Computed values

crystal  symmetry  method  result
Pd3Au2Ga8  Cmmm  DFT-r2SCAN  imaginary part of the interband dielectric function at 0.5 eV 89; imaginary part of the interband dielectric function at 0.75 eV 73; imaginary part of the interband dielectric function at 1 eV 50; imaginary part of the interband dielectric function at 1.25 eV 32; imaginary part of the interband dielectric function at 1.5 eV 25; imaginary part of the interband dielectric function at 2 eV 21
La3OS2  P-3m1  DFT-r2SCAN  imaginary part of the interband dielectric function at 0.5 eV 52; imaginary part of the interband dielectric function at 0.75 eV 28; imaginary part of the interband dielectric function at 1 eV 14; imaginary part of the interband dielectric function at 1.25 eV 8.0; imaginary part of the interband dielectric function at 1.5 eV 5.7; imaginary part of the interband dielectric function at 2 eV 2.2
Ca2Ag3Al2  C2/m  DFT-r2SCAN  imaginary part of the interband dielectric function at 0.5 eV 77; imaginary part of the interband dielectric function at 0.75 eV 56; imaginary part of the interband dielectric function at 1 eV 43; imaginary part of the interband dielectric function at 1.25 eV 25; imaginary part of the interband dielectric function at 1.5 eV 15; imaginary part of the interband dielectric function at 2 eV 10
Ca3Au4Al4  Immm  DFT-r2SCAN  imaginary part of the interband dielectric function at 0.5 eV 76; imaginary part of the interband dielectric function at 0.75 eV 51; imaginary part of the interband dielectric function at 1 eV 26; imaginary part of the interband dielectric function at 1.25 eV 23; imaginary part of the interband dielectric function at 1.5 eV 20; imaginary part of the interband dielectric function at 2 eV 12
cubic Laves phase HfW2  -  DFT-r2SCAN  imaginary part of the interband dielectric function at 3 eV 19; imaginary part of the interband dielectric function at 5 eV 11
ordered Ta0.1Nb0.9  P4/mmm  DFT-r2SCAN  imaginary part of the interband dielectric function at 0.5 eV 13; imaginary part of the interband dielectric function at 0.75 eV 6.5; imaginary part of the interband dielectric function at 1 eV 7.5; imaginary part of the interband dielectric function at 1.25 eV 10; imaginary part of the interband dielectric function at 1.5 eV 13; imaginary part of the interband dielectric function at 2 eV 16
MgRuCuGa  F-43m  DFT-r2SCAN  imaginary part of the interband dielectric function at 3 eV 9.6; imaginary part of the interband dielectric function at 5 eV 8.6
Mg3Ag4Ga  R-3m  DFT-r2SCAN  imaginary part of the interband dielectric function at 3 eV 9.0; imaginary part of the interband dielectric function at 5 eV 2.0
Y6Sb3TeSe2  C2/m  r2SCAN+rVV10  imaginary part of the interband dielectric function at 3 eV 8.9; imaginary part of the interband dielectric function at 5 eV 9.0
Nb2MoSb  Ama2  DFT-r2SCAN  imaginary part of the interband dielectric function at 0.5 eV 50; imaginary part of the interband dielectric function at 0.75 eV 37; imaginary part of the interband dielectric function at 1 eV 37; imaginary part of the interband dielectric function at 1.25 eV 40; imaginary part of the interband dielectric function at 1.5 eV 38; imaginary part of the interband dielectric function at 2 eV 36
CoNiSi4  P4/mmm  DFT-r2SCAN  imaginary part of the interband dielectric function at 0.5 eV 20; imaginary part of the interband dielectric function at 0.75 eV 25; imaginary part of the interband dielectric function at 1 eV 7.9; imaginary part of the interband dielectric function at 1.25 eV 4.8; imaginary part of the interband dielectric function at 1.5 eV 4.5; imaginary part of the interband dielectric function at 2 eV 6.5
HfTaV4  F-43m  DFT-r2SCAN  imaginary part of the interband dielectric function at 3 eV 18; imaginary part of the interband dielectric function at 5 eV 10
GdN  Fm-3m  DFT-r2SCAN  imaginary part of the interband dielectric function at 0.5 eV 6.9; imaginary part of the interband dielectric function at 0.75 eV 6.7; imaginary part of the interband dielectric function at 1 eV 5.6; imaginary part of the interband dielectric function at 1.25 eV 4.9; imaginary part of the interband dielectric function at 1.5 eV 5.6; imaginary part of the interband dielectric function at 2 eV 5.5
La2YPt4Ge3  P-4m2  DFT-r2SCAN  imaginary part of the interband dielectric function at 3 eV 9.5; imaginary part of the interband dielectric function at 5 eV 8.6
Pt6Cu5Sn  Cmmm  DFT-r2SCAN  imaginary part of the interband dielectric function at 0.5 eV 45; imaginary part of the interband dielectric function at 0.75 eV 34; imaginary part of the interband dielectric function at 1 eV 26; imaginary part of the interband dielectric function at 1.25 eV 21; imaginary part of the interband dielectric function at 1.5 eV 19; imaginary part of the interband dielectric function at 2 eV 18
La3IrPt2Ga3  P-62m  DFT-r2SCAN  imaginary part of the interband dielectric function at 0.5 eV 72; imaginary part of the interband dielectric function at 0.75 eV 57; imaginary part of the interband dielectric function at 1 eV 28; imaginary part of the interband dielectric function at 1.25 eV 22; imaginary part of the interband dielectric function at 1.5 eV 23; imaginary part of the interband dielectric function at 2 eV 14